We ran r²SCAN+rVV10//rev-vdW-DF2 on SiHI2 adsorbed on Si-terminated tetragonal WSi2(112) precovered with 6.4 CH per nm² (surface cell area 1.24 nm²) (remark: the same calculation in rev-vdW-DF2 missed its lab check on clean surfaces; the surface itself rearranges; the layer rearranges into a higher form than its reference, and a lower one may exist; an adsorbed state may be short-lived) and found that its change in adsorption energy from the clean surface (positive if weaker) is 0.50 eV.